First-principles data

Q: What does r²SCAN give for the calcium yttrium oxide Ca2Y2O5 in #62?
A: The volumetric mass density is 4.41 g/cm^3, the decomposition energy ΔEd (compound minus competing phases) is 66 meV atom⁻¹ and the E_coh per atom is 6.47 eV atom⁻¹.

Q: What does r²SCAN+rVV10 give for the ruthenium silver arsenide Ru2Ag3As5 in #12?
A: The volumetric mass density is 8.50 g/cm^3, the decomposition energy ΔEd (compound minus competing phases) is 155 meV atom⁻¹, the E_coh per atom is 3.95 eV atom⁻¹ and the electronic DOS g(EF) is 0.26 per eV per atom.

Task: estimate the r²SCAN+rVV10 result for the hafnium telluride Hf3Te5 in #2.
Answer: volumetric mass density 8.50 g/cm^3, decomposition energy ΔEd (compound minus competing phases) -3 meV atom⁻¹, E_coh per atom 5.02 eV atom⁻¹ and electronic DOS g(EF) 0.37 per eV per atom

Task: estimate the r²SCAN result for the zirconium niobium silicide ZrNbSi2 in #127.
Answer: volumetric mass density 6.00 g/cm^3, decomposition energy ΔEd (compound minus competing phases) 139 meV atom⁻¹, E_coh per atom 6.09 eV atom⁻¹ and electronic DOS g(EF) 0.44 per eV per atom

When NbBe12 (I4/mmm) is measured, the density is 2.881 g/cm³ (X-ray density).
Q: What does r²SCAN give for intermetallic NbBe12 in #63?
A: The volumetric mass density is 2.97 g/cm^3, the decomposition energy ΔEd (compound minus competing phases) is -7 meV atom⁻¹, the E_coh per atom is 4.16 eV atom⁻¹ and the electronic DOS g(EF) is 0.14 per eV per atom.

Task: estimate the r²SCAN+rVV10 result for intermetallic ScAg3GaBi3 in #156.
Answer: volumetric mass density 9.17 g/cm^3, decomposition energy ΔEd (compound minus competing phases) 64 meV atom⁻¹, E_coh per atom 3.22 eV atom⁻¹ and electronic DOS g(EF) 0.31 per eV per atom

Q: What does r²SCAN give for intermetallic Th2Fe2In in #65?
A: The volumetric mass density is 9.87 g/cm^3, the decomposition energy ΔEd (compound minus competing phases) is 57 meV atom⁻¹, the E_coh per atom is 4.84 eV atom⁻¹ and the electronic DOS g(EF) is 0.83 per eV per atom.

Q: What does r²SCAN give for the aluminum molybdenum nitride AlMo3N5 in #12?
A: The volumetric mass density is 6.99 g/cm^3, the E_coh per atom is 5.71 eV atom⁻¹ and the electronic DOS g(EF) is 0.101 per eV per atom.

Q: What does r²SCAN give for MgFeAlSbTe3 in #7?
A: The volumetric mass density is 4.72 g/cm^3, the decomposition energy ΔEd (compound minus competing phases) is 261 meV atom⁻¹, the E_coh per atom is 3.03 eV atom⁻¹ and the electronic DOS g(EF) is 0.30 per eV per atom.

Task: estimate the r²SCAN+rVV10 result for Cr2Sn2S5 in Cmcm.
Answer: volumetric mass density 4.72 g/cm^3, decomposition energy ΔEd (compound minus competing phases) 132 meV atom⁻¹, E_coh per atom 4.00 eV atom⁻¹ and electronic DOS g(EF) 0.30 per eV per atom

Task: estimate the r²SCAN+U+rVV10 result for Mn2CrSbS6 in #12.
Answer: volumetric mass density 3.90 g/cm^3, decomposition energy ΔEd (compound minus competing phases) 100 meV atom⁻¹ and electronic DOS g(EF) 0.30 per eV per atom

Q: What does r²SCAN give for the indium rhodium vanadium oxide InRhVO6 in #102?
A: The volumetric mass density is 6.16 g/cm^3, the decomposition energy ΔEd (compound minus competing phases) is 166 meV atom⁻¹, the E_coh per atom is 4.96 eV atom⁻¹ and the electronic DOS g(EF) is 0.15 per eV per atom.

Q: What does r²SCAN+rVV10 give for Sr2C2S in #166?
A: The volumetric mass density is 3.37 g/cm^3, the decomposition energy ΔEd (compound minus competing phases) is 47 meV atom⁻¹ and the E_coh per atom is 5.53 eV atom⁻¹.

Q: What does r²SCAN give for Ba2Bi2OSe4 in #62?
A: The volumetric mass density is 6.19 g/cm^3, the decomposition energy ΔEd (compound minus competing phases) is 74 meV atom⁻¹ and the E_coh per atom is 3.84 eV atom⁻¹.

Q: What does r²SCAN give for the copper niobium oxide CuNbO4 in #12?
A: The volumetric mass density is 5.17 g/cm^3, the E_coh per atom is 5.31 eV atom⁻¹ and the electronic DOS g(EF) is 0.09 per eV per atom.

Task: estimate the r²SCAN+rVV10 result for CuHgPCl in #10.
Answer: volumetric mass density 6.61 g/cm^3, decomposition energy ΔEd (compound minus competing phases) 52 meV atom⁻¹ and E_coh per atom 2.82 eV atom⁻¹